Computed values

GGA-PBE predicts that AlCsSeI₂ (Immm) has a density ρ of 3.51 g cm⁻³, an energy above the lowest-energy combination of other phases of 3 meV atom⁻¹ and a crystal binding energy relative to isolated atoms of 3.00 eV/atom.